DFT results

At the PBE level, ordered Mg₀.₅Cd₀.₅Te [P3m1] (remark: doubtful) shows a static dielectric constant ε0 of 9.7.